First-principles data

[DFT (LDA)] (Ga, P) co-doped rutile TiO2 with 1 Ga and 1 P on Ti sites in 16 formula units, lowest-energy arrangement identified, zero stress, space group P1, ideal rutile cell setting with a ≤ b (remark: the same calculation in PBEsol on the r2SCAN+rVV10 structure missed its lab check; the rutile cell can't hold a distortion that may lower it): ion-clamped dielectric constant in the a direction = 6.49, high-frequency dielectric constant along b = 6.54, optical permittivity ε∞ along c = 7.80
[DFT-PBEsol] perovskite cell of 8 SrTiO3 units with co-substitution of 1 Sr by Nd and 1 Ti by Al, SQS, no configurational averaging, zero stress, space group: P1, pseudocubic axes: a ≤ b ≤ c (remark: the same calculation in PBEsol on the r2SCAN+rVV10 structure missed its lab check): ion-clamped dielectric constant in the a direction = 5.91, high-frequency dielectric constant along b = 5.94, optical permittivity ε∞ along c = 5.94
[PBEsol on r2SCAN+rVV10 geometries] perovskite-phase BaZrO3 with Cd occupying 1 of the Ba sites in 8 formula units, stress-relaxed, space-group Pm, pseudocubic cell edges a ≤ b ≤ c (remark: this method missed its lab check): ion-clamped dielectric constant in the a direction = 4.99, high-frequency dielectric constant along b = 5.08, optical permittivity ε∞ along c = 4.96
[DFT-PBEsol] rutile TiO2 with 1 C for Ti in 16 formula units, stress-free, space group Cm, the ideal rutile cell's axes a ≤ b (remark: the same calculation in PBEsol on the r2SCAN+rVV10 structure missed its lab check): ion-clamped dielectric constant in the a direction = 6.57, high-frequency dielectric constant along b = 6.66, optical permittivity ε∞ along c = 7.85
[DFT (LDA)] rutile TiO2 supercell (16 formula units) containing 1 interstitial H plus 1 Lu substituting for Ti, lowest-energy arrangement identified, zero stress, space group P1, ideal rutile cell setting with a ≤ b (remark: the same calculation in PBEsol on the r2SCAN+rVV10 structure missed its lab check; the rutile cell can't hold a distortion that may lower it): ion-clamped dielectric constant in the a direction = 6.93, high-frequency dielectric constant along b = 7.00, optical permittivity ε∞ along c = 8.18
[DFT-PBEsol] anatase TiO2 with 1 Er for Ti and 1 interstitial H in 16 formula units, lowest arrangement found, stress-free, space group Pm, the ideal anatase cell's axes a ≤ b (remark: the same calculation in PBEsol on the r2SCAN+rVV10 structure missed its lab check): ion-clamped dielectric constant in the a direction = 6.38, high-frequency dielectric constant along b = 6.51, optical permittivity ε∞ along c = 5.95
[DFT-PBEsol] perovskite CaTiO3 with 3 Nd for Ca and 3 Al for Ti in 8 formula units, one quasi-random cell, stress-free, space group P1, pseudocubic axes a ≤ b ≤ c (remark: the same calculation in PBEsol on the r2SCAN+rVV10 structure missed its lab check): ion-clamped dielectric constant in the a direction = 5.40, high-frequency dielectric constant along b = 5.46, optical permittivity ε∞ along c = 5.31
[DFT-PBEsol] rutile-type TiO2 with 1 La on the Ti sublattice and 1 Cl on the O sublattice per 16-formula-unit cell, most stable ordering identified (Cm), optimized at zero stress, undistorted rutile axes labeled so that a ≤ b (remark: the same calculation in PBEsol on the r2SCAN+rVV10 structure missed its lab check; the rutile cell can't hold a distortion that may lower it; its symmetry isn't settled): ion-clamped dielectric constant in the a direction = 6.14, high-frequency dielectric constant along b = 6.14, optical permittivity ε∞ along c = 7.51